{"formula": "saddle point for the gas-phase Ta(OH)₃Br₂ + H₂O → Ta(OH)₄Br + HBr protonolysis reaction", "case": "singlet PES, step 2/2", "xc": "ωB97X-D3(BJ)", "distance between the Ta and Br atoms whose bond is broken in the reaction [Å]": 4.09, "Mayer bond order for the tantalum–bromine bond that undergoes cleavage in the reaction": 0.04, "distance between the H and O atoms whose bond is broken in the reaction [Å]": 1.30, "Mayer bond order for the hydrogen–oxygen bond that undergoes cleavage in the reaction": 0.32, "r(Ta–O) for the bond made in the reaction [Å]": 2.05, "Mayer bond order of the Ta–O bond formed in the reaction": 0.74}
{"formula": "intermediate complex in the ligand exchange TaBr₅ + BCl₃ → TaBr₄Cl + BBrCl₂ in the gas phase", "case": "singlet state, after bond formation but before bond cleavage", "xc": "ωB97X-D3(BJ)", "distance between the Ta and Br atoms whose bond is broken in the reaction [Å]": 2.66, "Mayer bond order for the tantalum–bromine bond that undergoes cleavage in the reaction": 0.62, "distance between the B and Cl atoms whose bond is broken in the reaction [Å]": 1.93, "Mayer bond order for the boron–chlorine bond that undergoes cleavage in the reaction": 0.82, "r(Ta–Cl) for the bond made in the reaction [Å]": 2.57, "Mayer bond order of the Ta–Cl bond formed in the reaction": 0.56}